{"formula": "Sc2B2Se", "sg": "P-6m2", "case": "spin-orbit: if heavy", "xc": "r2SCAN", "r2SCAN electron-phonon resistivity at 300 K in the lowest-resistivity direction, including any SOC correction [μΩ·cm]": 15.92, "r2SCAN electrical resistivity anisotropy ratio (max/min, including any SOC correction)": 2.13, "phonon contribution to the electrical resistivity at 77 K (Ziman formula) [μΩ·cm]": 0.97, "d ln ρ_e-ph/dT at T = 300 K (r2SCAN, SOC-corrected where applicable) [% per K]": 0.482, "τ_Drude (300 K, r2SCAN, SOC-corrected where applicable) [fs]": 13.9, "Drude plasma energy at the r2SCAN level, with any correction for the spin-orbit interaction [eV]": 4.27}
{"formula": "GaZnGeN3", "sg": "Cc, no. 9", "case": "(310) surface", "xc": "r2SCAN", "surface energy per unit area [J m-2]": 2.0}
{"formula": "Al2MgSiP4", "sg": "I-42m, no. 121", "case": "temperature: 300", "xc": "r2SCAN+rVV10", "phonon thermal conductivity κ_ph in the direction where it is highest, from the Boltzmann equation with r2SCAN at 300 K [W m⁻¹ K⁻¹]": 43.71, "r2SCAN-BTE orientationally averaged lattice thermal conductivity at 300 K in the isotopically pure limit [W m⁻¹ K⁻¹]": 44.38, "τ_4ph⁻¹/τ_tot⁻¹ for heat-carrying modes (r2SCAN-BTE, T = 300 K) [%]": 7.0, "thermal-conductivity-weighted median phonon mean free path at 300 K from r2SCAN BTE calculations [nm]": 233.7, "κ_lat along the a axis at 300 K from the phonon Boltzmann equation in r2SCAN [W m⁻¹ K⁻¹]": 43.71, "lattice contribution to the thermal conductivity along b at 300 K (Boltzmann transport, r2SCAN meta-GGA) [W m⁻¹ K⁻¹]": 43.71}
{"formula": "NiP3", "sg": "Im-3", "xc": "r2SCAN", "theoretical density [g/cm3]": 4.25, "decomposition energy (negative if stable) [meV atom⁻¹]": -6, "E_coh [eV atom⁻¹]": 4.04, "density of states at the Fermi level [per eV per atom]": 0.48, "measured": "density = 4.16 g/cm³ (pycnometry)"}
{"formula": "Be3CdTe4", "sg": "P-4m2, no. 115", "xc": "DD-r2SCANH with spin-orbit coupling", "calculated energy band gap [eV]": 2.6}
{"formula": "Mo2VLa2TlO12", "sg": "C2/c, no. 15", "xc": "PBEsol", "calculated energy band gap [eV]": 2.4}
{"formula": "aluminum vanadate", "sg": "Cmcm, no. 63", "xc": "r2SCAN", "atomic volume [Å^3/atom]": 11}
{"formula": "AlNiPrCaO6", "sg": "R3, no. 146", "xc": "r2SCAN", "remark": "4f levels left out", "calculated lowest direct bandgap [eV]": 1.15}
{"formula": "GaBaSi5", "sg": "Pnma, no. 62", "case": "start: r²SCAN", "xc": "G0W0@r2SCAN", "hot-electron lifetime at 2 eV (G0W0) [fs]": 13.4, "hot-electron inelastic mean free path at 2 eV calculated with G0W0 [nm]": 5.5, "hot-electron inelastic mean free path at 5 eV calculated with G0W0 [nm]": 1.3}
{"formula": "Co5Pt", "sg": "Cmmm", "case": "(010) surface", "xc": "r2SCAN", "surface energy per unit area [J m-2]": 2.2}
{"formula": "bismuth scandate", "sg": "R3c, no. 161", "xc": "r2SCAN+rVV10", "ΔE_f [eV atom⁻¹]": -2.6}
{"formula": "Na3CuH4", "sg": "I-42m", "xc": "HSE06", "calculated energy band gap [eV]": 2.8}
{"formula": "In3AgRbCsTe6", "sg": "C2/c, no. 15", "xc": "r2SCAN", "bulk modulus K [GPa]": 20}
{"formula": "Th4Ga3Pd11La2O10", "sg": "I4/mmm, no. 139", "xc": "r2SCAN", "calculated energy band gap [eV]": 0.0}
{"formula": "PdGa2Te4", "sg": "I4/m", "xc": "r2SCANh", "ΔE_f [eV atom⁻¹]": -0.4}
{"formula": "P2O5", "sg": "Fdd2", "xc": "r2SCAN", "magnetic moment [Bohr magnetons per atom]": 0.0}
{"formula": "NaFeSe2O6", "sg": "P-3m1, no. 164", "xc": "r2SCAN", "bulk modulus K [GPa]": 52}
{"formula": "SrSiB2O6", "sg": "R-3, no. 148", "xc": "HSE06", "calculated lowest direct bandgap [eV]": 7.70}
{"formula": "ZnBeSb4", "sg": "P41, no. 76", "case": "(104) surface", "xc": "r2SCAN", "remark": "may be polar", "surface energy per unit area [J m-2]": 0.5}
{"formula": "Al2KGeAs", "sg": "Pnma, no. 62", "xc": "r2SCAN+rVV10", "ΔE_f [eV atom⁻¹]": -0.4}
{"formula": "Ga3Co8Fe4Si", "sg": "R-3m, no. 166", "xc": "r2SCAN", "maximum atomic magnetic moment μ_max [μ_B]": 2.97, "magnetisation μ_0M [T]": 1.37, "absolute value of the spin polarization at E_F [%]": 51, "ferromagnetic stabilization energy relative to the lowest competing magnetic order [meV per magnetic atom]": 94}
{"formula": "Pt3Tl2Sb2O12", "sg": "C2/m, no. 12", "xc": "HSE06", "calculated lowest direct bandgap [eV]": 1.44}
{"formula": "Ga2Pd3O9", "sg": "C2/m, no. 12", "xc": "r2SCAN", "shear modulus μ [GPa]": 31, "E [GPa]": 80}
{"formula": "scheelite-type thallium perrhenate", "xc": "r2SCAN+rVV10", "ΔE_f [eV atom⁻¹]": -1.7}
{"formula": "AlHf4S8", "sg": "F-43m", "xc": "r2SCAN+rVV10", "width of the spectral range with hyperbolic behavior [eV]": 0.00, "C*": 15, "CIE 1976 lightness (L*)": 48, "CIELAB red–green component": 1, "b* value": -15, "lowest plasma energy ħω_p over all polarisations [eV]": 2.30}
{"formula": "BaNaBr3", "sg": "Pnma, no. 62", "case": "temperature: 300", "xc": "r2SCAN", "κ_L along c at 300 K (r2SCAN-BTE) [W m⁻¹ K⁻¹]": 0.36}
{"formula": "Sn2Na2Rb2Sb2BrCl", "sg": "R3m, no. 160", "case": "temperature: 300", "xc": "Boltzmann equation in r2SCAN+rVV10", "BTE-calculated mean phonon thermal conductivity κ_ph at 300 K using the r²SCAN functional [W m⁻¹ K⁻¹]": 0.89, "minimum principal component of κ_ph(300 K) from the BTE at the r²SCAN level [W m⁻¹ K⁻¹]": 0.57, "r2SCAN Boltzmann-transport lattice thermal conductivity anisotropy (highest/lowest direction) at 300 K": 1.85, "r2SCAN BTE mode-averaged phonon linewidth normalized by frequency at 300 K [%]": 5.58, "off-diagonal share of the lattice thermal conductivity at 300 K from r2SCAN Boltzmann transport [%]": 13.24}
{"formula": "Mn3VTa2", "sg": "P-3m1, no. 164", "case": "(12-32) surface, ISPIN = 1", "xc": "r2SCAN", "work function Φ [eV]": 3.9}
{"formula": "Cs4Te3SeS2", "sg": "Pm", "xc": "DD-r2SCANH with spin-orbit coupling", "calculated energy band gap [eV]": 2.0}
{"formula": "Ru2Si", "sg": "Fm-3m", "case": "(100) surface", "xc": "r2SCAN", "surface energy per unit area [J m-2]": 2.0}
{"formula": "ScMg2AgSe4", "sg": "Cmmm, no. 65", "xc": "HSE06", "calculated lowest direct bandgap [eV]": 2.43, "calculated SOC-corrected band gap [eV]": 1.86}
{"formula": "NiZrS2", "sg": "P63mc", "case": "no spin", "xc": "r2SCAN+rVV10", "theoretical density [g/cm3]": 5.28, "E_coh [eV atom⁻¹]": 5.65}